First-principles data

Meep, on r2SCAN+rVV10 with the gap of HSE06 gives BiSb7Te12 (space group C2/m) an extinction ratio of the wire grid at 193 nm of 10.4 dB and a WGP transmittance at 193 nm of 23 %.

Meep, on r2SCAN+rVV10 with the gap of HSE06 predicts that Na3TiSe3 (space group C2/m) has an extinction ratio of the wire grid at 193 nm of 31.5 dB and a WGP transmittance at 193 nm of 29 %.

Meep, on r2SCAN+rVV10 predicts that gallium bismuth antimonide (Ga<sub>2</sub>BiSb) (space group I-42d, No. 122) has an extinction ratio of the wire grid at 193 nm of 10.1 dB and a WGP transmittance at 193 nm of 28 %.

Meep, on r2SCAN with the gap of HSE06 gives scandium osmium oxide (Sc<sub>6</sub>OsO<sub>12</sub>) (space group R-3, No. 148) an extinction ratio of the wire grid at 193 nm of 9.7 dB and a WGP transmittance at 193 nm of 47 %.